Computed values

crystal	symmetry	functional	remark	result
AgAlCr4Se8	F-43m	r2SCAN	-	largest atomic magnetic moment 2.93 μ_B; magnetic polarization J 0.46 T; energy advantage of parallel spin alignment over the best alternative arrangement 2 meV per magnetic atom
CsPd2F5	Imma	r2SCAN	-	largest atomic magnetic moment 1.35 μ_B; magnetic polarization J 0.00 T; energy advantage of parallel spin alignment over the best alternative arrangement -26 meV per magnetic atom
TiV4W	C2/m	r2SCAN	-	largest atomic magnetic moment 1.30 μ_B; magnetic polarization J 0.00 T; absolute spin polarisation at the Fermi level 0.00 %; energy advantage of parallel spin alignment over the best alternative arrangement -45 meV per magnetic atom
Pd2PtSc8	C2/m	r2SCAN	the magnetic order is undecided	largest atomic magnetic moment 0.17 μ_B; magnetic polarization J 0.04 T; absolute spin polarisation at the Fermi level 9 %; energy advantage of parallel spin alignment over the best alternative arrangement 1 meV per magnetic atom
Ti3MnCo4	R-3m	r2SCAN	-	largest atomic magnetic moment 3.51 μ_B; magnetic polarization J 0.77 T; absolute spin polarisation at the Fermi level 65 %; energy advantage of parallel spin alignment over the best alternative arrangement 45 meV per magnetic atom
Mn2Ti3O8	C2/m	r2SCAN+U+rVV10	-	largest atomic magnetic moment 4.20 μ_B; magnetic polarization J 0.00 T; energy advantage of parallel spin alignment over the best alternative arrangement -2 meV per magnetic atom
Co3GaGe2	P6/mmm	r2SCAN	-	largest atomic magnetic moment 0.92 μ_B; magnetic polarization J 0.00 T; absolute spin polarisation at the Fermi level 0.00 %; energy advantage of parallel spin alignment over the best alternative arrangement -19 meV per magnetic atom
Mn7Sb10O18I8	P-1	r2SCAN+U+rVV10	the magnetic order is undecided	largest atomic magnetic moment 4.19 μ_B; magnetic polarization J 0.06 T; energy advantage of parallel spin alignment over the best alternative arrangement -5 meV per magnetic atom